Ta-Al compound Ta3Al in Pm-3n, (221) surface plane
functional: r2SCAN meta-GGA
surface energy: 2.36 J/m²

Dy-Au-Tl compound Dy5AuTl4 in P4/mmm, (105) surface plane
functional: r2SCAN meta-GGA
surface energy: 0.90 J/m²

MnPt6Cu in Fm-3m, (111) surface
functional: r2SCAN meta-GGA
surface energy: 1.66 J/m²

Ba-Rh-In-Sn compound BaRhIn3Sn in Pmma, (001) surface plane
functional: r2SCAN meta-GGA
surface energy: 0.52 J/m²